Computed values

Calculations on the gas-phase reaction Sn(iBu)4 → Sn(iBu)3 + iBu with r²SCAN-D4//PBE0-D3(BJ) yield a ΔH_diss(298 K) of the bond of 250.0 kJ mol⁻¹.
Calculations on the gas-phase reaction Zr(NMe2)3(OSiH3) → Zr(NMe2)2(OSiH3) + NMe2 with r²SCAN-D4//PBE0-D3(BJ) (remark: not checked against measurements) yield a ΔH_diss(298 K) of the bond of 343.1 kJ mol⁻¹.
Calculations on the gas-phase reaction SeEt2 → SeEt + Et with PBE0-D3(BJ) yield a ΔH_diss(298 K) of the bond of 260.1 kJ mol⁻¹ and a ΔS(298 K, 1 bar) for the reaction of 193 J/(mol K).
With r²SCAN-D4//PBE0-D3(BJ), we obtain for the gas-phase reaction Ge(GeH3)Cl3 → GeCl3 + GeH3 a ΔH_diss(298 K) of the bond of 260.7 kJ mol⁻¹.
With ωB97M(2)//PBE0-D3(BJ), we obtain for the gas-phase reaction MoO2(OEt)2 → MoO2(OEt) + OEt (remark: not checked against measurements) a ΔH_diss(298 K) of the bond of 407.7 kJ mol⁻¹.
With PBE0-D3(BJ), we obtain for the gas-phase reaction V(SH)4 → V(SH)3 + SH (remark: not checked against measurements) a ΔH_diss(298 K) of the bond of 251.5 kJ mol⁻¹ and a ΔS(298 K, 1 bar) for the reaction of 171 J/(mol K).
With PBE0-D3(BJ), we obtain for the gas-phase reaction AsH2(NHtBu) → AsH2 + NHtBu (remark: not checked against measurements) a ΔH_diss(298 K) of the bond of 240.6 kJ mol⁻¹ and a ΔS(298 K, 1 bar) for the reaction of 175 J/(mol K).
With ωB97M-V//PBE0-D3(BJ), we obtain for the gas-phase reaction Co(thd)2 → Co(thd) + thd (thd: 2,2,6,6-tetramethyl-3,5-heptanedionato) (remark: not checked against measurements) a ΔH_diss(298 K) of the bond of 454.2 kJ mol⁻¹, a Gibbs free energy change of the reaction at 298 K and 1 bar of 386 kJ mol⁻¹, a Gibbs free energy change of the reaction at 500 K and 1 bar of 337 kJ mol⁻¹ and a Gibbs free energy change of the reaction at 700 K and 1 bar of 288 kJ mol⁻¹.
Calculations on the gas-phase reaction PH2 → PH + H with r²SCAN-D4//PBE0-D3(BJ) yield a ΔH_diss(298 K) of the bond of 320.7 kJ mol⁻¹.
With ωB97M(2)//PBE0-D3(BJ), we obtain for the gas-phase reaction Ni(CO)3(thf) → Ni(CO)3 + THF (thf: tetrahydrofuran) (remark: this method missed its lab check) a ΔH_diss(298 K) of the bond of 75.3 kJ mol⁻¹.
With r²SCAN-D4//PBE0-D3(BJ), we obtain for the gas-phase reaction SiF3(NH2) → SiF3 + NH2 (remark: not checked against measurements) a ΔH_diss(298 K) of the bond of 469.4 kJ mol⁻¹.
With PBE0-D3(BJ), we obtain for the gas-phase reaction TiF3(OH) → TiF3 + OH (remark: not checked against measurements) a ΔH_diss(298 K) of the bond of 433.9 kJ mol⁻¹ and a ΔS(298 K, 1 bar) for the reaction of 139 J/(mol K).
With r²SCAN-D4//PBE0-D3(BJ), we obtain for the gas-phase reaction NBr2 → NBr + Br (remark: not checked against measurements) a ΔH_diss(298 K) of the bond of 159.5 kJ mol⁻¹.
Calculations on the gas-phase reaction CuCl(py) → CuCl + pyridine (py: pyridine) with r²SCAN-D4//PBE0-D3(BJ) (remark: this method missed its lab check) yield a ΔH_diss(298 K) of the bond of 212.6 kJ mol⁻¹.
Calculations on the gas-phase reaction NbCl4(NMe2) → NbCl4 + NMe2 with PBE0-D3(BJ) (remark: not checked against measurements) yield a ΔH_diss(298 K) of the bond of 234.0 kJ mol⁻¹ and a ΔS(298 K, 1 bar) for the reaction of 186 J/(mol K).
With ωB97M(2)//PBE0-D3(BJ), we obtain for the gas-phase reaction Sb(OH)2 → Sb(OH) + OH (remark: not checked against measurements) a ΔH_diss(298 K) of the bond of 337.4 kJ mol⁻¹.
With PBE0-D3(BJ), we obtain for the gas-phase reaction GeF4(thf) → GeF4 + THF (thf: tetrahydrofuran) (remark: not checked against measurements) a ΔH_diss(298 K) of the bond of 48.9 kJ mol⁻¹ and a ΔS(298 K, 1 bar) for the reaction of 154 J/(mol K).
With PBE0-D3(BJ), we obtain for the gas-phase reaction WO2(OiPr)2 → WO2(OiPr) + OiPr (remark: not checked against measurements) a ΔH_diss(298 K) of the bond of 443.4 kJ mol⁻¹ and a ΔS(298 K, 1 bar) for the reaction of 203 J/(mol K).
With ωB97M(2)//PBE0-D3(BJ), we obtain for the gas-phase reaction ZrCl4(PH3) → ZrCl4 + PH3 (remark: not checked against measurements) a ΔH_diss(298 K) of the bond of 40.9 kJ mol⁻¹.
With r²SCAN-D4//PBE0-D3(BJ), we obtain for the gas-phase reaction Ni(CO)3(PMe3) → Ni(CO)2(PMe3) + CO (remark: this method missed its lab check) a ΔH_diss(298 K) of the bond of 157.1 kJ mol⁻¹.
Calculations on the gas-phase reaction InCl(NH2)2 → In(NH2)2 + Cl with ωB97M(2)//PBE0-D3(BJ) (remark: not checked against measurements) yield a ΔH_diss(298 K) of the bond of 396.3 kJ mol⁻¹.
Calculations on the gas-phase reaction In(nPr)Cl2 → InCl2 + nPr with CCSD(T)//PBE0-D3(BJ) (remark: not checked against measurements) yield a ΔH_diss(298 K) of the bond of 254.8 kJ mol⁻¹.
Calculations on the gas-phase reaction TaF4Br → TaF4 + Br with PBE0-D3(BJ) yield a ΔH_diss(298 K) of the bond of 341.3 kJ mol⁻¹ and a ΔS(298 K, 1 bar) for the reaction of 135 J/(mol K).
Calculations on the gas-phase reaction Ga(SiH3)Cl2 → Ga(SiH3)Cl + Cl with ωB97M-V//PBE0-D3(BJ) (remark: not checked against measurements) yield a ΔH_diss(298 K) of the bond of 416.0 kJ mol⁻¹, a Gibbs free energy change of the reaction at 298 K and 1 bar of 377 kJ mol⁻¹, a Gibbs free energy change of the reaction at 500 K and 1 bar of 350 kJ mol⁻¹ and a Gibbs free energy change of the reaction at 700 K and 1 bar of 323 kJ mol⁻¹.